Crystal  System  Theory  min. S-Ir interatomic distance, d_min [Å]  Bader charge of the S solute [e]  Normal expansion relative to the clean grain boundary [Å]
S at the grain boundary of a Σ3 (112)[11̄0] symmetric tilt bicrystal of fcc Ir  solute in place of Ir, solute density per area 1.38 nm⁻²  DFT (r2SCAN)  2.31  -0.20  0.03